Calculated properties

Compound	Space group	System	Method	Result
CaCu9Sn4	I4/mcm	119Sn Mössbauer spectrum	r²SCAN	Sn isomer shift relative to CaSnO3 or SnO2 1.61 mm/s; ΔEQ(Sn) -1.00 mm/s; principal component of the electric field gradient at the tin site 10.6 ×10²¹ V/m²; electric field gradient asymmetry η at the tin nucleus 0.93
CaPb2SnSe4	P2/m	119Sn Mössbauer spectrum	r²SCAN+rVV10	Sn isomer shift relative to CaSnO3 or SnO2 3.79 mm/s; ΔEQ(Sn) -0.05 mm/s; principal component of the electric field gradient at the tin site 0.63 ×10²¹ V/m²; electric field gradient asymmetry η at the tin nucleus 0.14
Cs2SnO2	P212121	119Sn Mössbauer spectrum	r²SCAN+rVV10	Sn isomer shift relative to CaSnO3 or SnO2 1.89 mm/s; ΔEQ(Sn) 2.03 mm/s; principal component of the electric field gradient at the tin site -24.1 ×10²¹ V/m²; electric field gradient asymmetry η at the tin nucleus 0.35
Sr4Al3Sn	Pmm2	119Sn Mössbauer spectrum	r²SCAN	Sn isomer shift relative to CaSnO3 or SnO2 1.86 mm/s; ΔEQ(Sn) 0.45 mm/s; principal component of the electric field gradient at the tin site -4.90 ×10²¹ V/m²; electric field gradient asymmetry η at the tin nucleus 0.82
Ti2Sn	Pnma	119Sn Mössbauer spectrum	r²SCAN	Sn isomer shift relative to CaSnO3 or SnO2 1.65 mm/s; ΔEQ(Sn) -0.69 mm/s; principal component of the electric field gradient at the tin site 8.28 ×10²¹ V/m²; electric field gradient asymmetry η at the tin nucleus 0.21
AuInSnS3	Cmcm	119Sn Mössbauer spectrum	r²SCAN	Sn isomer shift relative to CaSnO3 or SnO2 3.27 mm/s; ΔEQ(Sn) -1.40 mm/s; principal component of the electric field gradient at the tin site 15.7 ×10²¹ V/m²; electric field gradient asymmetry η at the tin nucleus 0.70
Ti4SnSb	I4mm	119Sn Mössbauer spectrum	r²SCAN	Sn isomer shift relative to CaSnO3 or SnO2 1.69 mm/s; electric field gradient asymmetry η at the tin nucleus 0.23
TlSnSe3	P-1	119Sn Mössbauer spectrum	r²SCAN+rVV10	Sn isomer shift relative to CaSnO3 or SnO2 1.54 mm/s; ΔEQ(Sn) 0.31 mm/s; principal component of the electric field gradient at the tin site 3.28 ×10²¹ V/m²; electric field gradient asymmetry η at the tin nucleus 0.99
CaLaMgSn	F-43m	119Sn Mössbauer spectrum	r²SCAN	Sn isomer shift relative to CaSnO3 or SnO2 1.97 mm/s; ΔEQ(Sn) 0.00 mm/s
α-SnTe	-	119Sn Mössbauer spectrum	r²SCAN+rVV10	Sn isomer shift relative to CaSnO3 or SnO2 3.47 mm/s; ΔEQ(Sn) 0.07 mm/s; principal component of the electric field gradient at the tin site -0.79 ×10²¹ V/m²; electric field gradient asymmetry η at the tin nucleus 0.00
SnAs2Se4	Cmcm	119Sn Mössbauer spectrum	r²SCAN	Sn isomer shift relative to CaSnO3 or SnO2 3.45 mm/s; ΔEQ(Sn) -2.10 mm/s; principal component of the electric field gradient at the tin site 24.6 ×10²¹ V/m²; electric field gradient asymmetry η at the tin nucleus 0.45
Sc4In3Sn	Pmma	119Sn Mössbauer spectrum	r²SCAN	Sn isomer shift relative to CaSnO3 or SnO2 1.85 mm/s; ΔEQ(Sn) 1.49 mm/s; principal component of the electric field gradient at the tin site -17.3 ×10²¹ V/m²; electric field gradient asymmetry η at the tin nucleus 0.50
La3AgSnS7	P63	119Sn Mössbauer spectrum	r²SCAN	Sn isomer shift relative to CaSnO3 or SnO2 1.33 mm/s; ΔEQ(Sn) 0.34 mm/s; principal component of the electric field gradient at the tin site -4.08 ×10²¹ V/m²; electric field gradient asymmetry η at the tin nucleus 0.00
Ca4SnBiH	Cmcm	119Sn Mössbauer spectrum	r²SCAN+rVV10	Sn isomer shift relative to CaSnO3 or SnO2 1.74 mm/s; ΔEQ(Sn) 0.40 mm/s; principal component of the electric field gradient at the tin site -4.44 ×10²¹ V/m²; electric field gradient asymmetry η at the tin nucleus 0.68
CoSnAs	P21/c	119Sn Mössbauer spectrum	r²SCAN	Sn isomer shift relative to CaSnO3 or SnO2 2.29 mm/s; ΔEQ(Sn) -1.47 mm/s; principal component of the electric field gradient at the tin site 17.4 ×10²¹ V/m²; electric field gradient asymmetry η at the tin nucleus 0.34
Ag3SnF7	Cm	119Sn Mössbauer spectrum	r²SCAN	Sn isomer shift relative to CaSnO3 or SnO2 -0.28 mm/s; ΔEQ(Sn) -0.25 mm/s; principal component of the electric field gradient at the tin site 2.86 ×10²¹ V/m²; electric field gradient asymmetry η at the tin nucleus 0.45
La6Sn2CO	Fm-3m	119Sn Mössbauer spectrum	r²SCAN	Sn isomer shift relative to CaSnO3 or SnO2 1.77 mm/s; ΔEQ(Sn) 0.00 mm/s
NiPt3Sn	Pnma	119Sn Mössbauer spectrum	r²SCAN	Sn isomer shift relative to CaSnO3 or SnO2 1.32 mm/s; ΔEQ(Sn) 0.38 mm/s; principal component of the electric field gradient at the tin site -4.59 ×10²¹ V/m²; electric field gradient asymmetry η at the tin nucleus 0.22
Rb3Mg2SnBr9	P-3m1	119Sn Mössbauer spectrum	r²SCAN+rVV10	Sn isomer shift relative to CaSnO3 or SnO2 4.24 mm/s; ΔEQ(Sn) 0.04 mm/s; principal component of the electric field gradient at the tin site -0.45 ×10²¹ V/m²; electric field gradient asymmetry η at the tin nucleus 0.00
C12H10N2S2Sn	P-1	119Sn Mössbauer spectrum	r²SCAN+rVV10	Sn isomer shift relative to CaSnO3 or SnO2 1.23 mm/s; ΔEQ(Sn) 2.55 mm/s; principal component of the electric field gradient at the tin site -28.3 ×10²¹ V/m²; electric field gradient asymmetry η at the tin nucleus 0.74
Mg14FeSn	P-6m2	119Sn Mössbauer spectrum	r²SCAN	Sn isomer shift relative to CaSnO3 or SnO2 2.20 mm/s; ΔEQ(Sn) 0.02 mm/s
Mg5Ir6Sn	Cmmm	119Sn Mössbauer spectrum	r²SCAN	Sn isomer shift relative to CaSnO3 or SnO2 1.05 mm/s; ΔEQ(Sn) -0.05 mm/s; principal component of the electric field gradient at the tin site 0.49 ×10²¹ V/m²; electric field gradient asymmetry η at the tin nucleus 0.84
NaTlSnF6	P312	119Sn Mössbauer spectrum	r²SCAN	Sn isomer shift relative to CaSnO3 or SnO2 -0.24 mm/s; ΔEQ(Sn) -0.16 mm/s; principal component of the electric field gradient at the tin site 1.95 ×10²¹ V/m²; electric field gradient asymmetry η at the tin nucleus 0.00
Pd7Sn	Fm-3m	119Sn Mössbauer spectrum	r²SCAN	Sn isomer shift relative to CaSnO3 or SnO2 1.57 mm/s; ΔEQ(Sn) 0.00 mm/s